Simulation summary

GGA-PBE gives Zn5C2Te in P-62m (-1% biaxial strain in the (0001) plane) a strain normal to the (0001) plane of 0.248 %.
GGA-PBEsol predicts that AlBNP in #156 ((0001)-plane biaxial strain: -1%) has a strain normal to the (0001) plane of 0.304 %.
rev-vdW-DF2 gives 1T-chromium disulfide ((0001)-plane biaxial strain: +0.8%) a strain normal to the (0001) plane of -0.694 %.
PBE+D3(BJ) predicts that trigonal selenium in #154 ((0001)-plane biaxial strain: +2.4%) has a strain normal to the (0001) plane of -1.239 %.
PBE+D3(BJ) gives InNbS₄ in #187 ((0001)-plane biaxial strain: +0.8%) a strain normal to the (0001) plane of -1.156 %.
GGA-PBEsol predicts that MgCd₂Te₃ in #156 ((0001)-plane biaxial strain: +2%) has a strain normal to the (0001) plane of -1.678 %.
rev-vdW-DF2 predicts that WNbP₂Br₂ in #187 ((0001)-plane biaxial strain: -1.6%) has a strain normal to the (0001) plane of 1.103 %.
GGA-PBEsol predicts that CsKBr₂ in #164 ((0001)-plane biaxial strain: +0.75%) has a strain normal to the (0001) plane of -0.521 %.
GGA-PBEsol predicts that MgZn₄S₅ in #160 ((0001)-plane biaxial strain: -3%) has a strain normal to the (0001) plane of 2.041 %.
GGA-PBE gives SnC2Si9 in P3 (-1% biaxial strain in the (0001) plane) a strain normal to the (0001) plane of 0.357 %.
GGA-PBEsol gives SnSiC₂ in #160 ((0001)-plane biaxial strain: +2.4%) a strain normal to the (0001) plane of -0.749 %.
GGA-PBEsol predicts that 4H-silver in #194 ((0001)-plane biaxial strain: -1.2%) has a strain normal to the (0001) plane of 0.997 %.